DFT results

We ran r²SCAN on the olivine-type NaSmGeO4 (010) surface and found that its surface energy is 0.96 J/m2.
We ran r2SCAN+rVV10 on the Bi3AsTe2 (110) surface (space group C2/c, monoclinic) (remark: perhaps lowered by a distortion) and found that its surface energy is 0.28 J/m2.
We ran r²SCAN on the La4Ge3Sb (130) surface (space group Cmmm, orthorhombic) and found that its surface energy is 0.57 J/m2.
When the GdMgPt (11-20) surface (space group P-62m, hexagonal) is calculated with r²SCAN, the surface energy is 1.06 J/m2.
When the 6H-perovskite Ba3BiRu2O9 (021) surface is calculated with r²SCAN (remark: may be polar), the surface energy is 0.81 J/m2.
When the CsK2 (11-21) surface (space group P6_3/mmc, hexagonal) is calculated with r2SCAN+rVV10, the surface energy is 0.13 J/m2.
We ran r2SCAN+rVV10 on the (11-20) surface of TeSe (space group P3121) and found that its surface energy is 0.25 J/m2.
When the Si2BAs (111) surface (space group I-42d, tetragonal) is calculated with r2SCAN+rVV10 (remark: may be polar), the surface energy is 1.80 J/m2.
When the (10-10) surface of Hg2SeS (space group P3m1) is calculated with r2SCAN+rVV10, the surface energy is 0.29 J/m2.
We ran r²SCAN on the Co4AlSi3 (11-20) surface (space group R3, rhombohedral) and found that its surface energy is 2.26 J/m2.
When the LaHf3N5 (130) surface (space group Cmcm, orthorhombic) is calculated with r²SCAN, the surface energy is 1.34 J/m2.
We ran r²SCAN on the (001) surface of Hf3GaC (space group Cmcm) and found that its surface energy is 2.23 J/m2.
When the HfTe3 (102) surface (space group P2_1/m, monoclinic) is calculated with rev-vdW-DF2 (remark: perhaps lowered by a distortion), the surface energy is 0.32 J/m2.
When the NbNiAs (210) surface (space group Pnma, orthorhombic) (no spin) is calculated with r2SCAN+rVV10, the surface energy is 1.80 J/m2.
We ran r²SCAN on the triclinic Mn4Al11 (001) surface and found that its surface energy is 1.36 J/m2.
When the LiAlTiO4 (211) surface (space group P4_322, tetragonal) is calculated with r²SCAN, the surface energy is 1.50 J/m2.
When the (11-21) surface of MgTa2N3 (space group P63/mcm) is calculated with LDA, the surface energy is 2.98 J/m2.
When the La2Cd2Zn15 (0001) surface (space group R-3m, rhombohedral) is calculated with r²SCAN, the surface energy is 1.02 J/m2.
When the Si2H2S3 (201) surface (space group P-42_1c, tetragonal) is calculated with r2SCAN+rVV10, the surface energy is 0.15 J/m2.
We ran r²SCAN on the Ni2TiSi (10-13) surface (space group P6_3/mmc, hexagonal) (no spin) and found that its surface energy is 2.40 J/m2.
We ran GGA-PBEsol on the (30-31) surface of BaPd3Cu2 (space group P6/mmm) and found that its surface energy is 1.35 J/m2.
When the Ga16Al16As31N (131) surface (space group Fmm2, orthorhombic) is calculated with r²SCAN, the surface energy is 0.93 J/m2.
When the (105) surface of Sr3SiCl2 (space group Immm) is calculated with r2SCAN+rVV10, the surface energy is 0.44 J/m2.
We ran r²SCAN on the (021) surface of Ti5Ge4 (space group Pnma) and found that its surface energy is 1.85 J/m2.